Calculated properties

Crystal & Symmetry & Case & Method & E$_{vac}$ − E$_{VBM}$ [eV] \\
\hline
indium aluminum phosphide InAl$_{2}$P$_{3}$ & P3m1 & (11$\bar{2}$0) surface plane, 7.9 Å film & PBE+D3 & 5.7 \\